1. D022 NbAl3 (space group I4/mmm): r2SCAN+rVV10 ωp (E ∥ a) 1.55 eV, intraband plasma frequency for b-axis polarisation 1.55 eV, plasma frequency ωp along c 1.77 eV, intraband plasma frequency maximised over crystal directions 1.77 eV